Calculated properties

Within ωB97M-V//r2SCAN+rVV10, the reaction Sc* + F* + SiBr4(g) → ScBr* + SiFBr3(g) at a top Sc atom (originally bonded to 5 F) on fivefold site of ScF3(100) (1.62 nm² cell) (remark: not checked against measurements) is found to have a ΔE of ligand uptake of -0.62 eV. The reaction Al* + F* + SiCl4(g) → AlCl* + SiFCl3(g) at a top Al atom (originally bonded to 3 O and 3 F) on fluorinated α-Al2O3(0001) with 15.3 F/nm² (1.37 nm² cell) was studied in RPBE//r2SCAN+rVV10 (remark: not checked against measurements), where its ΔE of ligand uptake equals 0.83 eV. Within HSE06-D3(BJ)//r2SCAN+rVV10, the reaction Zr(C2H5)* + F* + C2H6(g) → Zr(C2H5)2* + HF(g) at a top Zr atom (originally bonded to already come out onto the surface, 6.4 Å from its site, and has 6 F) on fluorinated monoclinic ZrO2(-111) surface at a F coverage of 18.0 nm⁻² (in a rebuilt form of the surface, 1.33 nm² cell) (remark: not checked against measurements; includes a rearrangement of the surface; the surface has many rebuilt forms, and lower ones may exist; the surface is metastable, as it has a lower form) is found to have a ΔE of ligand uptake of 2.36 eV. Within HSE06-D3(BJ)//r2SCAN+rVV10, the reaction Zn* + F* + SiCl4(g) → ZnCl* + SiFCl3(g) at a top Zn atom (originally bonded to 4 F and 1 O) on fluorinated wurtzite ZnO (10-10) surface with an F coverage of 11.9 nm⁻² (1.34 nm² cell) (remark: not checked against measurements; the surface is metastable, as it has a lower form) is found to have a ΔE of ligand uptake of -1.13 eV. The reaction Ga* + THF(g) → Ga(THF)* at a top Ga atom (originally bonded to 3 F and 2 O) on fluorinated β-Ga2O3(010), with 11.6 F per nm² (1.37 nm² cell) was studied in RPBE//r2SCAN+rVV10 (remark: not checked against measurements; the surface is metastable, as it has a lower form), where its ΔE of ligand uptake equals -0.65 eV. Within ωB97M-V//r2SCAN+rVV10, the reaction Al* + F* + HBr(g) → AlBr* + HF(g) at the added Al atom (originally bonded to 5 F) on α-AlF3 (01-12) surface with one additional AlF3 unit on it (1.92 nm² cell) (remark: not checked against measurements) is found to have a ΔE of ligand uptake of 0.32 eV. Within r2SCAN+rVV10, the reaction Ni(hfac)* + Cl* + Hhfac(g) → Ni(hfac)2* + HCl(g) at the added Ni atom (originally bonded to 4 Cl) on (10-14) NiCl2 with one additional NiCl2 unit (1.44 nm² cell) (remark: not checked against measurements; crowded by its periodic images) is found to have a ΔE of ligand uptake of -0.34 eV. The reaction Zr* + F* + CH3OH(g) → Zr(OCH3)* + HF(g) at the added Zr atom (originally bonded to 6 F) on (100) surface of β-ZrF4 with one ZrF4 unit added (1.54 nm² cell) was studied in RPBE//r2SCAN+rVV10 (remark: not checked against measurements; a state may be metastable), where its ΔE of ligand uptake equals 0.48 eV. The reaction InH* + F* + SiH4(g) → InH2* + SiH3F(g) at a top In atom (originally bonded to 6 F) on (01-12) InF3 (1.17 nm² cell) was studied in HSE06-D3(BJ)//r2SCAN+rVV10 (remark: not checked against measurements; a state may be metastable), where its ΔE of ligand uptake equals -0.33 eV. Within ωB97M-V//r2SCAN+rVV10, the reaction Hf* + F* + CH4(g) → Hf(CH3)* + HF(g) at a top Hf atom (originally bonded to 6 F) on (100) HfF4 (1.52 nm² cell) (remark: not checked against measurements) is found to have a ΔE of ligand uptake of 2.26 eV. Within rev-vdW-DF2//r2SCAN+rVV10, the reaction In* + F* + CH3OH(g) → In(OCH3)* + HF(g) at a top In atom (originally bonded to 3 O and 3 F) on fluorinated bixbyite In2O3(111) with 3.4 F/nm² (1.78 nm² cell) (remark: not checked against measurements) is found to have a ΔE of ligand uptake of -0.02 eV. Within r2SCAN+rVV10, the reaction Hf(CH3COO)* + CH3COOH(g) → Hf(CH3COO)2* + H* (on O) at a top Hf atom (originally bonded to 5 O) on clean amorphous HfO2 surface (1.19 nm² cell) (remark: not checked against measurements; a state may be metastable; one patch of a glass that a learned potential made) is found to have a ΔE of ligand uptake of -1.95 eV. The reaction Zr(C2H5)2* + F* + Zn(C2H5)2(g) → Zr(C2H5)3* + ZnF(C2H5)(g) at a top Zr atom (originally bonded to 6 F) on β-ZrF4(100) slab (1.54 nm² cell) was studied in HSE06-D3(BJ)//r2SCAN+rVV10 (remark: not checked against measurements), where its ΔE of ligand uptake equals 2.29 eV. Within RPBE//r2SCAN+rVV10, the reaction Al(CH3)2* + F* + Al(CH3)3(g) → Al(CH3)3* + AlF(CH3)2(g) at a top Al atom (originally bonded to 4 F and 2 O) on amorphous AlOF (in a rebuilt form of the surface, 1.39 nm² cell) (remark: not checked against measurements; a state may be metastable; one site of one small amorphous model) is found to have a ΔE of ligand uptake of 0.40 eV.